Calculated properties

compound; symmetry; case; method; remark; result
CoIr2Ru; -; film, in (100) orientation,, ~8 Å thick ({110} of the parent tetragonal lattice), outermost Ru replaced by Ni; HSE06; -; "average DOS within approximately ±0.2 eV of the Fermi level 0.433 states/eV per atom; electron spin polarization in an energy window around E_F -39.83 %; highest spin magnetic moment among all atomic sites 2.363 μB"
KTaO3 (potassium tantalum oxide); #12; neutral lithium interstitial, 30-atom simulation cell; PBEsol; doubtful: differences from other cells or methods may come from unequal k-meshes, smearings or other settings; highest spin magnetic moment among all atomic sites 0.103 μB
In4SnTe5; #139; -; MACE-MPA-0 (machine-learned potential); -; V/N 31.6 Å^3/atom
Co3Cr; -; film, in (0001) orientation,, about 8 Å thick, with nickel in place of the outermost cobalt; LDA; doubtful; magnetic moment per atom 0.04 Bohr magnetons per atom